RPBE run on S diffusion along the coincidence interface of Cu(111) with C-terminated 3C-SiC(-1-1-1), matched at 13:9 surface cells, rotated by 13.9°, SiC strained by -1.4% and -1.4% (remark: the same calculation in r2SCAN missed its lab check; an idealized interface) finished: segregation energy from its most stable site in bulk Cu (negative if bound) = -0.96 eV
r²SCAN run on Ru at the fcc Cu Σ13(320)[001] STGB, areal solute density 1.45 atoms/nm² (remark: this method missed its lab check) finished: segregation energy from its most stable site in bulk Cu (negative if bound) (most stable site) = -0.17 eV